Computed values

| Formula | Case | Functional | Remark | Result |
|---|---|---|---|---|
| a-SiO₂ (4.1 OH/nm²) | bis(tert-butylimido)bis(dimethylamido)molybdenum adsorbed on a full inhibitor layer of bis(dimethylamino)dimethylsilane (bound by SiMe2(NMe2)2 + H* → SiC4H12N* + C2H7N; 2.1 per nm²), less one molecule per cell,, at a gas pressure of 10 Pa, in a 1.45 nm² simulation cell | transition-state theory on optB88-vdW//r2SCAN+rVV10 | not checked against measurements; one patch of a glass that a learned potential made; the reference layer relaxed to a lower form; the slab has a lower form; with estimated vibrations | log10(equilibrium coverage) of the molecularly adsorbed species at 250 °C, as a fraction of sites and with reactions neglected -4.5 |
| a-HfO₂ (6.7 OH/nm²) | (cyclopentadienyl)tris(dimethylamido)hafnium adsorbed on a full inhibitor layer of CF3COOH (bound by CF3COOH + OH* → C2O2F3* + H2O; 4.2 per nm²), at a gas pressure of 10 Pa, in a 1.19 nm² simulation cell | transition-state theory on HSE06-D3(BJ)//r2SCAN+rVV10 | not checked against measurements; one patch of a glass that a learned potential made; with estimated vibrations | log10(equilibrium coverage) of the molecularly adsorbed species at 250 °C, as a fraction of sites and with reactions neglected -10.3 |
| a-Al₂O₃ (7.2 OH/nm²) | MoCl5 adsorbed on a full inhibitor layer of butyltrihydroxysilane (bound by Si(nBu)(OH)3 + OH* → SiC4H11O3* + H2O; 3.6 per nm²), less one molecule per cell,, at a gas pressure of 10 Pa, in a 1.11 nm² simulation cell | transition-state theory on rev-vdW-DF2//r2SCAN+rVV10 | not checked against measurements; one patch of a glass that a learned potential made; the reference layer relaxed to a lower form; the slab has a lower form; with estimated vibrations | log10(equilibrium coverage) of the molecularly adsorbed species at 400 °C, as a fraction of sites and with reactions neglected -5.0 |
| pristine W(110) | HfCl4 adsorbed on a full inhibitor layer of ethanethiol (bound by EtSH → C2H5S* + ½ H2; 6.1 per nm²), less one molecule per cell,, at a gas pressure of 10 Pa, in a 1.48 nm² simulation cell | transition-state theory on optB88-vdW//r2SCAN+rVV10 | not checked against measurements; it binds more strongly between the inhibitors; rates may be too high at low temperature; with estimated vibrations | log10(equilibrium coverage) of the molecularly adsorbed species at 250 °C, as a fraction of sites and with reactions neglected -8.8 |
| hydroxylated m-ZrO₂(-111), bridging OH coverage 4.5 nm⁻² | MoO2Cl2 adsorbed on a full inhibitor layer of acetylacetone (enol) (bound by Hacac + OH* → C5H7O2* + H2O; 3.0 per nm²), less one molecule per cell,, at a gas pressure of 10 Pa, in a 1.33 nm² simulation cell | transition-state theory on HSE06-D3(BJ)//r2SCAN+rVV10 | not checked against measurements; the reference layer relaxed to a lower form; with estimated vibrations | log10(equilibrium coverage) of the molecularly adsorbed species at 400 °C, as a fraction of sites and with reactions neglected -2.6 |
| pristine Ru(0001) | tetrakis(dimethylamido)titanium adsorbed on a full inhibitor layer of bis(dimethylamino)dimethylsilane (bound by SiMe2(NMe2)2 → SiC6H17N2* + ½ H2; 1.9 per nm²), less one molecule per cell,, at a gas pressure of 10 Pa, in a 1.57 nm² simulation cell | transition-state theory on r2SCAN+rVV10 | not checked against measurements; it binds more strongly between the inhibitors; rates may be too high at low temperature; with estimated vibrations | log10(equilibrium coverage) of the molecularly adsorbed species at 250 °C, as a fraction of sites and with reactions neglected -4.2 |
| TiN (100), bare | WOCl4 adsorbed, at a gas pressure of 10 Pa, in a 1.16 nm² simulation cell | transition-state theory on r2SCAN+rVV10 | not checked against measurements | log10(equilibrium coverage) of the molecularly adsorbed species at 250 °C, as a fraction of sites and with reactions neglected 0.0 |
| pristine Mo(110) | MoCl5 adsorbed on a full inhibitor layer of phenol (bound by phenol → C6H5O* + ½ H2; 2.6 per nm²), less one molecule per cell,, at a gas pressure of 10 Pa, in a 1.54 nm² simulation cell | transition-state theory on rev-vdW-DF2//r2SCAN+rVV10 | not checked against measurements; with estimated vibrations | log10(equilibrium coverage) of the molecularly adsorbed species at 400 °C, as a fraction of sites and with reactions neglected 0.0 |